Calculated properties

formula, space group, system, method, result
monoclinic ZrO2, P21/c, complex of a Ti-for-Zr substitution and interstitial O, DFT-r2SCAN, (2+/+) double donor level above the valence band 0.20 eV; (+/0) donor level above the valence band 0.64 eV; (0/2-) transition level above the valence band 1.55 eV
SnSe0.5Te0.5, Pnma, random alloy, DFT-HSE06, calculated band gap in the presence of spin-orbit coupling 0.83 eV; calculated minimum direct band gap 1.30 eV
WS1.487O0.513, R3m, substitutionally disordered alloy, r2SCAN+rVV10, mean atomic volume 17.1 Å³ per atom
CuAlCOCl4, P-1, "(010) surface, ending in half a plane of Cl over O", r2SCAN+rVV10, direction-averaged surface stress (tensile positive) 0.0 N/m